First-principles data

| Formula | Space group | Case | Method | Remark | Result |
|---|---|---|---|---|---|
| LiMg3Pd18W2 | I4mm | - | MACE-MPA-0 (machine-learned potential) | - | transverse speed of sound in a polycrystal 2.383 km/s; elastic Debye temperature 318.3 K |
| wurtzite-stannite Cu2CdGeS4 | Pmn21 | Br substituting for S (site 2 of 3), 1 in 16 | optPBE-vdW | - | net spin moment of the cell 0.926 μB; largest spin moment on one atom 0.191 μB |
| AlAsO4 | P21 | - | HSE06 | - | theoretical smallest direct gap 6.301 eV |
| AlC2Nb2W | P3m1 | - | HSE06 | - | density of states within about 0.4 eV of the Fermi level 0.344 states/eV per atom |
| As3Ga2In3Sb2(100) slab | Imm2 | 8.6 Å film | r2SCAN | - | theoretical smallest direct gap 0.870 eV |
| Y5P4Sb | R-3m | - | PBEsol | - | elastic constant C33 139.3 GPa; elastic constant C44 73.24 GPa; Poisson's ratio (Hill average) 0.245; longitudinal speed of sound in a polycrystal 5.625 km/s; transverse speed of sound in a polycrystal 3.268 km/s; elastic Debye temperature 378.7 K |
| Ga2MgTe4 | I-4 | Cd incorporated on the Mg sublattice, 1 in 5 | TM | doubtful: it includes the strain energy of another functional's geometry | substitution energy 0.90 eV |
| KBOC | R3m | neutral B vacancy (3-fold site), 60-atom cell | r²SCAN+D4 | - | net spin moment of the cell 1 μB; largest spin moment on one atom 0.633 μB |
| CaHf2Ni9 | R-3m | neutral Hf vacancy, 36-atom cell | BEEF-vdW | - | density of states within about 0.4 eV of the Fermi level 1.046 states/eV per atom; spin polarisation near the Fermi level -15.92 %; net spin moment of the cell 3.719 μB; largest spin moment on one atom 0.201 μB |
| Sn3GeO4 | P1 | - | HLE16 | - | theoretical band gap 2.41 eV |
| Ag4CuLa5(110) slab | P4/mmm | 10.4 Å film | r²SCAN+rVV10 | - | density of states within about 0.2 eV of the Fermi level 0.981 states/eV per atom |
| CuAl2-type AgIn2 | - | Hg incorporated on the In sublattice, 1 in 16 | r2SCAN | - | lattice constant a 6.841 Å; lattice constant c 5.777 Å; mean distance from the doped site to its 15 nearest neighbours 3.380 Å; change in volume per atom 0.004 % |
| HfN6NbTi4 | Pm | Sn incorporated on the Ti sublattice (site 4 of 4), 1 in 8 | OFR2 | - | density of states within about 0.4 eV of the Fermi level 0.403 states/eV per atom |
| GaNiYb(001) slab | Pnma | 11.0 Å film | PBEsol | - | work function 2.87 eV |
| Cl5Cs2IrO | Cmcm | - | r2SCAN | - | largest spin moment on one atom 0.840 μB |
| Sr2O5I | C2 | (001) surface, 11.3 Å film | r2SCAN | - | work function 3.57 eV |
| HfMgPt14 | P4/mmm | - | r2SCAN | - | density of states within about 0.4 eV of the Fermi level 1.013 states/eV per atom |
| MoS4Te4W3 | Cm | two-dimensional (2D) nanosheet, 2 layers | r²SCAN+rVV10 | - | cleavage energy 0.32 J/m2 |
| Mo3NbTi2(010) slab | Amm2 | 4.4 Å film | PBEsol | doubtful | density of states within about 0.2 eV of the Fermi level 1.323 states/eV per atom |
| CHfNNb | P3m1 | Mo incorporated on the Hf sublattice (next to 6 N), 12.5% Mo | r²SCAN+SOC | - | density of states within about 0.4 eV of the Fermi level 0.329 states/eV per atom |
| AuNi(100) slab | P4/nmm | 11.3 Å film | EAM (force field) | - | surface energy 1.38 J/m2 |
| Hf3N4Ti | Cmmm | neutral Ti vacancy, 32-atom cell | r2SCAN | - | mean outward shift of the defect site's first shell of neighbours 0.100 Å; largest shift of a host atom 0.125 Å |
| CuPtSrZn | R3m | Ag incorporated on the Zn sublattice, 1 in 8 | r2SCAN | - | density of states within about 0.4 eV of the Fermi level 0.357 states/eV per atom |
| Co2Fe3Pt4(001) slab | C2/m | 15.0 Å film | PBEsol | - | mean distance to the nearest neighbour 2.533 Å; distance between the film's outermost nuclei 13.75 Å; shortest distance between two atoms 2.436 Å |
| Cu8Sn | I4/mmm | neutral Sn-on-Cu antisite (next to 10 Cu and 2 Sn), 27-atom cell | HSE06 | - | density of states within about 0.4 eV of the Fermi level 0.241 states/eV per atom |
| In2MgRh3(010) slab | Cmmm | 6.7 Å film | r2SCAN | - | work function 4.49 eV |
| La8SSb2SeTe4 | C2/m | - | r2SCAN | - | formation energy -1.89 eV/atom |
| Ag3Sn(10-10) slab | P63/mmc | 10.3 Å film | WC | doubtful | density of states within about 0.2 eV of the Fermi level 0.393 states/eV per atom |
| TlCNS | Pbcm | (010) surface, 16.7 Å film | r2SCAN | - | mean distance to the nearest neighbour 1.731 Å; distance between the film's outermost nuclei 15.54 Å; shortest distance between two atoms 1.181 Å |
| As2Ga3InP2 | R3m | - | CAM-B3LYP | - | theoretical widest gap near the Fermi level 3.586 eV; theoretical gap between filled and empty levels 3.586 eV |
| IrO2 | P42/mnm | (100) surface, 6.7 Å film | r2SCAN | doubtful: it includes the strain energy of another functional's geometry | surface energy 2.34 J/m2 |
| KHS | R3m | (11-20) surface, 12.3 Å film | r2SCAN | - | surface energy 0.25 J/m2 |